Simulation summary

Crystal	Symmetry	Theory	Result
Sr2Cr2O7 (strontium chromium oxide)	P-1	r2SCAN+U	magnetization M 0.18 μ_B/atom
GdZnAlGe2 (gadolinium zinc aluminum germanide)	P3m1	DFT-r2SCAN	Zn–Ge nearest-neighbor distance 2.50 Å; Al–Ge nearest-neighbor distance 2.54 Å; Gd–Ge nearest-neighbor distance 2.95 Å
MgBi2	P4/nmm	r2SCAN+rVV10	mean Bader basin volume V_Bader of Mg 8.8 Å^3; mean Bader basin volume V_Bader of Bi 41.5 Å^3
PdZn5	Pmmn	DFT-r2SCAN	average Bader charge of Pd -0.67 e; average Bader charge of Zn 0.13 e